DFT results

crystal & symmetry & case & theory & result \\
\hline
SrIrV2O8 & P-3m1 & 193Ir Mössbauer spectrum & r2SCAN & iridium quadrupole splitting Δ 2.50 mm/s; main component Vzz of the EFG tensor at Ir 14.4 ×10²¹ V/m²; EFG asymmetry parameter η at the Ir site 0.89 \\
BaLaAuS3 & Cmcm & 197Au Mössbauer spectroscopy & r2SCAN+rVV10 & gold quadrupole splitting Δ -1.45 mm/s; main component Vzz of the EFG tensor at Au -12.6 ×10²¹ V/m²; EFG asymmetry parameter η at the Au site 0.72 \\
Sc4MgIr2Ga & R-3m & 193Ir Mössbauer spectroscopy & r2SCAN & iridium quadrupole splitting Δ -0.18 mm/s; main component Vzz of the EFG tensor at Ir -1.15 ×10²¹ V/m²; EFG asymmetry parameter η at the Ir site 0.00 \\
FeAuZn & P4/nmm & 197Au Mössbauer spectroscopy & r2SCAN & gold quadrupole splitting Δ -0.29 mm/s; main component Vzz of the EFG tensor at Au -2.71 ×10²¹ V/m²; EFG asymmetry parameter η at the Au site 0.00 \\